{"formula": "Ba10NiTi8NbO30", "sg": "I4/mmm", "xc": "r2SCAN+U", "average Bader volume of Ba [Å^3]": 20.4, "average Bader volume of Ni [Å^3]": 8.2, "average Bader volume of Ti [Å^3]": 7.0, "average Bader volume of Nb [Å^3]": 8.8, "average Bader volume of O [Å^3]": 12.4}
{"formula": "K2YbHgF6", "sg": "C2", "xc": "r²SCAN", "plasma energy [eV]": 0.24, "r.m.s. Fermi speed [×10⁵ m/s]": 0.71, "ρ0λ product [×10⁻¹⁶ Ω m²]": 741, "minimum plasma frequency [eV]": 0.17, "maximum plasma energy ħω_p [eV]": 0.30, "ρλ product along the best axis [×10⁻¹⁶ Ω m²]": 492}
{"formula": "YMn2AlO2(BO3)2", "sg": "Pc", "xc": "r2SCAN+U", "DOS effective mass md* of the conduction band [m0]": 0.52, "CB effective density of states at 300 K [cm⁻³]": 9.4e+18, "ΔE to next CB (same spin) [eV]": 0.46, "effective mass of a hole (m*h) [m0]": 15, "hole density-of-states effective mass [m0]": 9.2, "VB effective density of states at 300 K [cm⁻³]": 7e+20}
{"formula": "KAg2CrCl6", "sg": "R3", "xc": "r2SCAN+U+rVV10", "computed band-gap energy [eV]": 1.76}
{"formula": "Ba(BrO3)2·H2O", "sg": "C2/c", "xc": "HSE", "computed minimum vertical gap between the valence and conduction bands [eV]": 6.10, "computed Eg (with SOC) [eV]": 6.01}
{"formula": "La5Mg4Zn4", "sg": "I4/m", "xc": "r²SCAN", "real dielectric function ε1(633 nm)": -7.5, "imaginary relative permittivity (2nk) at 633 nm": 20}
{"formula": "TaGa2Al", "sg": "I-4m2", "xc": "r²SCAN", "Ta 5d PDOS per atom integrated over occupied states": 4.4, "band center ε_5d − EF of occupied Ta states [eV]": -2.80, "Ga 4s PDOS per atom integrated over occupied states": 1.0, "band center ε_4s − EF of occupied Ga states [eV]": -7.32, "Ga 4p PDOS per atom integrated over occupied states": 2.1, "band center ε_4p − EF of occupied Ga states [eV]": -4.62}
{"formula": "RaCe2MnS5", "sg": "I4/mcm", "xc": "HSE", "computed minimum vertical gap between the valence and conduction bands [eV]": 2.30}
{"formula": "TlInS2", "sg": "C2/c", "xc": "r2SCAN + SOC", "SOC-induced valence-band spin splitting [meV]": 0.00, "valence-band spin-splitting constant [eV Å]": 0.00, "conduction band spin-splitting energy [meV]": 0.00, "spin-splitting coefficient αCB [eV Å]": 0.00}
{"formula": "Sr2Ir2InSi", "sg": "P4mm", "xc": "r²SCAN", "colour parameter L*": 74, "color coordinate a*": -2, "b* coordinate in CIELAB colour space": 9, "CIELAB chroma C*": 9}
{"formula": "IrAu8", "sg": "I4/mmm", "xc": "r²SCAN", "elastic constant C11 [GPa]": 198, "elastic constant C12 [GPa]": 149, "elastic constant C13 [GPa]": 165, "elastic constant C33 [GPa]": 181, "elastic constant C44 [GPa]": 28.7, "elastic constant C66 [GPa]": 8.8}
{"formula": "Ti2ZnN", "sg": "Cmcm", "xc": "r²SCAN", "average Bader volume of Ti [Å^3]": 10.4, "average Bader volume of Zn [Å^3]": 18.3, "average Bader volume of N [Å^3]": 11.2}
{"formula": "Sc5P4Se", "sg": "I4/m", "xc": "r²SCAN", "real dielectric function ε1(633 nm)": 9.8, "imaginary relative permittivity (2nk) at 633 nm": 9.6}
{"formula": "rock-salt YSe", "sg": "Fm-3m", "xc": "r²SCAN", "average Bader charge of Y [e]": 1.68, "average Bader charge of Se [e]": -1.68}
{"formula": "Li3Mg2MoO6", "sg": "C2/m", "xc": "r2SCAN+U", "conduction-band effective mass [m0]": 5.10}
{"formula": "Cs2NpBr8", "sg": "C2/m", "xc": "r2SCAN+rVV10", "electron effective mass me* at 2° to [10−1] [m0]": 3.5, "electron effective mass me* at 17° to [101] [m0]": 9.4}